Formula & Symmetry & System & Method & Remark & Result \\
\hline
IGZO & P2/m, #10 & Ga vacancy paired with Si substituting for Ga, Ga and Zn ordered in rows, charge -1, spin 1/2, about C1 symmetry, nucleus: Zn with 4 O at 1.97 to 2.00 Å, 2.0 Å from the atom with the most spin & r²SCAN on HSE06 geometries & this charge is never the stable one & eQV_zz/h (⁶⁷Zn) 9.44 MHz; net unpaired spin inside the atomic Voronoi polyhedron 0.010 electrons \\
hydroxylated monoclinic HfO2(-111), with 2.3 terminal OH and 2.3 bridging OH per nm² & - & O atom (in C3H9HfO3; bonded to C and Hf) of the adsorbed product of the step O-H* + Hf(OMe)4 → O-Hf(OMe)3* + MeOH, coverage 0.76 per nm² & PBEsol ΔSCF on r²SCAN+rVV10 geometries & its lab check passed, but had no case like this; the product may have lower forms & BE(O 1s) relative to E$_{vac}$ of the surface prior to adsorption (single-line experimental calibration) 536.90 eV; XPS chemical shift of O 1s from the substrate component 1.56 eV \\
amorphous 2:2:1 indium-gallium-zinc oxide & - & Ga atom (bonded to 4 O at 1.80 to 1.86 Å) (the higher in coupling of 2 such), defect-free, quenched sample 2 & r2SCAN & such values missed their lab check; a learned potential made the glass & ⁷¹Ga quadrupolar coupling constant C_Q 19.9 MHz; asymmetry η$_Q$ of the quadrupole coupling tensor 0.39 \\
gas-phase dissociative electron attachment e⁻ + Si(NH2)(OMe)2 → Si(NH2)(OMe) + OCH3⁻ & - & - & B2GP-PLYP-D3(BJ)//ωB97X-D3(BJ) & not checked against measurements & thermochemical onset at 0 K 1.32 eV \\
amorphous In-Ga oxide (In:Ga = 1:1) & - & In atom (bonded to 6 O; 3.20 Å from the defect) at an O vacancy (charge +2; the missing O was bonded to 1 In and 2 Ga; nearest metals Ga at 1.8 Å, In at 2.3 Å, Ga at 2.7 Å, Ga at 2.8 Å and In at 3.2 Å) & LAK on r²SCAN geometries & such values missed their lab check, which had only other elements; a learned potential made the glass; includes a lasting rearrangement of the glass & C_Q(¹¹⁵In) 156 MHz \\
the gas-phase reaction Se(tBu)Cl → SeCl + tBu & - & - & r²SCAN-D4//PBE0-D3(BJ) & - & DH_298 (bond dissociation enthalpy) 224.5 kJ/mol \\
SiGe (F-43m) with 6.25% of the Ge atoms replaced by In (1.5×10²¹ cm⁻³) & - & ordered alloy, periodic array of neutral dopants, at the undoped r2SCAN lattice, no spin-orbit coupling & TASK on r²SCAN geometries & not checked against measurements & calculated bandgap of the undoped material 1.105 eV \\
bond scission in a free TiCl$_2$(NH$_2$)$_2$ molecule to form TiCl$_2$(NH$_2$) and NH$_2$ & - & - & PBE0-D3(BJ)//ωB97X-D3(BJ) & not checked against measurements & BDE(0 K) 3.33 eV \\